DFT results

Crystal; Space group; Functional; Volume [Å³ per atom]
Sn1 Ti8; Cmcm; r2SCAN+rVV10; 17.6
CuAlOTe; P4/nmm; hybrid DFT (HSE06); 15.3
Eu1 O4 Sr3; Cmmm; r2SCAN+rVV10; 16.7
Pd15SnB8; Cm; DFT (r2SCAN); 13.0
C2 Cl5 Y4; C2/m; r2SCAN+rVV10; 21.7
Ge1 Na1 Sb1 Te3; Cm; r2SCAN+rVV10; 30.0
As24 N8 Rh1 Sn15 Zn16; P1; DFT (r2SCAN); 21.4
Li1 N3 Zr2; Immm; DFT (r2SCAN); 11.7
Ni3 Zr2; Cmcm; DFT (r2SCAN); 15.0
SmZnPO; R-3m; DFT (r2SCAN); 17.2
Ga1 O3 Si1; P-31m; r2SCAN+rVV10; 11.3
Cu72PbSi23; P-6m2; DFT (r2SCAN); 11.8